The recoil ejection of OH from the surface of hydroxylated anatase TiO2(001), with 4.7 terminal OH per nm² (one run with OH recoiling as a unit at an initial 5.724 eV along the outward normal, bound to the surface by 1 O–Ti bond, its O starting 0.75 Å below the uppermost atom, 1.28 nm² supercell at 0 K) was studied in r2SCAN molecular dynamics, where its maximum pull-back force F_max(OH) equals 3.45 eV/Å, its outward normal displacement Δz of OH at the force maximum equals 0.62 Å, its outgoing polar angle θ_out of OH at the point of escape equals 10 degrees, its in-plane centre-of-mass kinetic energy of the OH group as it comes free equals 0.01 eV, its internal kinetic energy of OH at the moment of escape equals 0.07 eV and its Ek(slab) when the OH gets clear of the surface equals 0.43 eV.